First-principles data

When rhombohedral ZnMn₂SnO₆ (R3) (at 300 K) is calculated with r2SCAN+U, the heat-carrier mean free path (median) is 47 nm, the thermal-conductivity-weighted median phonon group velocity is 3.4 km s⁻¹ and the median heat-carrier lifetime is 11 ps.

We ran r2SCAN on monoclinic Tb₄N₂Se₃ (C2/m) (at 300 K) and found that its median group velocity vg of the heat carriers in the direction of maximum thermal conductivity is 1.6 km s⁻¹ and its median heat-carrier lifetime in the most thermally conductive direction is 14 ps.

We ran r2SCAN+U on monoclinic InGa₂MoO₆ (C2/c) (at 300 K) and found that its intragrain lattice thermal conductivity along a for a grain size of 100 nm is 6.9 W/m·K, its grain-interior phonon thermal conductivity parallel to b at 100 nm grain size is 8.6 W/m·K and its c-axis lattice thermal conductivity of a single 100 nm grain is 11 W/m·K.

We ran r2SCAN+rVV10 on rhombohedral HfS₂ (R3̄m) and found that its per-axis rms displacement of Hf atoms from equilibrium at 298 K is 0.101 Å and its per-axis rms displacement of S atoms from equilibrium at 298 K is 0.096 Å.

We ran HSE06 with spin–orbit coupling on holes in KSCN (Pbcm) and found that its maximum power factor divided by relaxation time at 300 K is 12 ×10¹⁰ W/(m K² s), its maximum power factor divided by relaxation time at 600 K is 24 ×10¹⁰ W/(m K² s) and its maximum power factor divided by relaxation time at 900 K is 32 ×10¹⁰ W/(m K² s).

We ran r2SCAN+rVV10 on Cs2Ag2HfS4 (C222) (at 300 K) and found that its intragrain lattice thermal conductivity along a for a grain size of 100 nm is 0.61 W/m·K, its grain-interior phonon thermal conductivity parallel to b at 100 nm grain size is 0.35 W/m·K and its c-axis lattice thermal conductivity of a single 100 nm grain is 0.73 W/m·K.

We ran r2SCAN on orthorhombic SrAuSn₂ (Cmcm) and found that its linear strain along a (%) per 1% increase in volume is 0.58, its axial strain εb (%) at a volume strain of 1% is 0.17 and its relative change in cell parameter c (%) for a relative volume change of 1% is 0.25.

We ran r2SCAN on orthorhombic Ta₂O₅ (Pmma) (remark: has imaginary modes) and found that its min. phonon freq. (imag. as negative) is -122 cm⁻¹, its phonon cutoff frequency is 1007 cm⁻¹ and its highest LO phonon frequency at Γ is 963 cm⁻¹.